Calculated properties

Q: What does ωB97M-V//r2SCAN+rVV10 give for the reaction O-H* + Hf(MeCp)2Me2 → O-Hf(MeCp)2Me* + CH4 (Hf(MeCp)2Me2 = dimethylbis(methylcyclopentadienyl)hafnium) at a full inhibitor layer of bis(dimethylamino)dimethylsilane (bound by SiMe2(NMe2)2 + H* → SiC4H12N* + C2H7N; 2.1 per nm²), less one molecule per cell, on amorphous SiO₂ with 4.1 OH/nm² (surface cell area 1.45 nm²) (remark: not checked against measurements; one patch of a glass that a learned potential made; the reference layer relaxed to a lower form; the slab has a lower form)?
A: The transition-state energy (relative to the separated reactants) is -0.13 eV, the activation barrier (from the adsorbed state) is 0.92 eV, the shift of the transition-state energy by the inhibitor (inhibited less uninhibited surface, each at its best site) is 0.33 eV, the reaction energy (from the separated reactants to the adsorbed products) is -2.27 eV and the reaction energy (from the separated reactants to the separated products) is -2.28 eV.

Q: What does HSE06-D3(BJ)//r2SCAN+rVV10 give for the reaction RuO4 → RuO4* (in which the surface's Si-N bond parts) at a full inhibitor layer of trichloro(propyl)silane (bound by Si(nPr)Cl3 + H* → SiC3H7Cl2* + HCl; 2.6 per nm²) on a-Si₃N₄ surface bearing 4.3 NH₂ groups and 4.3 NH groups per nm² (surface cell area 1.16 nm²) (remark: not checked against measurements; from a constrained structure, not a true saddle; its edge-sharing tetrahedra may be unusually reactive; its electronic state is in doubt; one patch of a glass that a learned potential made; the slab has a lower form)?
A: The transition-state energy (relative to the separated reactants) is 3.85 eV, the activation barrier (from the adsorbed state) is 4.25 eV and the shift of the transition-state energy by the inhibitor (inhibited less uninhibited surface, each at its best site) is 3.30 eV.